When MgFe2Al9 (P6/mmm) is calculated with r²SCAN, the plasma frequency is 2.99 eV, the rms band velocity at the Fermi level is 4.24 ×10⁵ m/s, the ρ_0 × λ is 26.1 ×10⁻¹⁶ Ω m², the smallest intraband plasma frequency is 2.35 eV, the highest plasma frequency ω_p in any direction is 3.97 eV and the resistivity–mean free path product along the best axis is 15.7 ×10⁻¹⁶ Ω m². When MgRuGe4 (I4/mcm) is calculated with r²SCAN, the plasma frequency is 3.26 eV, the rms band velocity at the Fermi level is 7.60 ×10⁵ m/s, the ρ_0 × λ is 39.8 ×10⁻¹⁶ Ω m², the smallest intraband plasma frequency is 1.48 eV, the highest plasma frequency ω_p in any direction is 5.24 eV and the resistivity–mean free path product along the best axis is 17.0 ×10⁻¹⁶ Ω m².